Simulation summary

crystal  system  functional  remark  0 K dissociation energy [eV]
gas-phase dissociation AlMe2(OEt)⁻ → AlMe2⁻ + OEt  -  ωB97M-V//ωB97X-D3(BJ)  not checked against measurements; a structure keeps a stray imaginary mode; the ion is at best metastable  3.90
reaction VH3⁺(g, rearranged) → VH2(g) + H⁺(g)  -  ωB97M-V//ωB97X-D3(BJ)  not checked against measurements  8.78
anion fragmentation (Si5H12⁻ → Si(SiH3)3 + SiH3⁻, gas phase)  -  ωB97M-V//ωB97X-D3(BJ)  not checked against measurements  1.93
bond cleavage in gaseous CHI2⁻ yielding CI2⁻ and a neutral H atom  -  ωB97M-V//ωB97X-D3(BJ)  not checked against measurements  3.61
the gas-phase dissociation ZnCl(OCH2CF3)⁻ → ZnCl⁻ + OCH2CF3  -  ωB97M-V//ωB97X-D3(BJ)  not checked against measurements  2.66
gas-phase dissociation Fe(acac)⁻ → Fe⁻ + acac  acac: acetylacetonato  ωB97M-V//ωB97X-D3(BJ)  not checked against measurements  3.76
gas-phase dissociation SiMe(OMe)⁺ → SiMe + OCH3⁺ (rearranged)  -  ωB97M-V//ωB97X-D3(BJ)  not checked against measurements  3.98
gas-phase dissociation ZrCl2(OtBu)⁺ → ZrCl(OtBu) + Cl⁺  -  ωB97M-V//ωB97X-D3(BJ)  not checked against measurements; a ground state's spin is unsure  11.47
reaction OsO2Cl⁺(g) → OsO2⁺(g) + Cl(g)  -  ωB97M-V//ωB97X-D3(BJ)  not checked against measurements; spin-contaminated  4.09
unimolecular gas-phase decomposition of the rearranged CrS2 monocation to CrS⁺ + S  -  ωB97M-V//ωB97X-D3(BJ)  not checked against measurements; unsure, as CCSD(T) disagrees; spin-contaminated  4.34
gas-phase unimolecular decomposition of the SeO3 cation to SeO2 + O⁺  -  ωB97M-V//ωB97X-D3(BJ)  not checked against measurements  3.23
reaction ClCO⁺(g) → CO⁺(g) + Cl(g)  -  ωB97M-V//ωB97X-D3(BJ)  not checked against measurements  6.21
gas-phase dissociation TiF4(C2H4)⁺ (in loosely held pieces) → TiF3(C2H4) + F⁺  -  ωB97M-V//ωB97X-D3(BJ)  not checked against measurements  12.54
reaction SnBr2I⁺(g) → SnBrI⁺(g) + Br(g)  -  ωB97M-V//ωB97X-D3(BJ)  not checked against measurements  2.44
the gas-phase dissociation SiF(NH2)3⁺ → SiF(NH2)2⁺ + NH2  -  ωB97M-V//ωB97X-D3(BJ)  not checked against measurements  2.13
removal of a neutral OH fragment from ZrF2(OH)2⁺ in vacuum to leave ZrF2(OH)⁺  -  ωB97M-V//ωB97X-D3(BJ)  not checked against measurements  1.52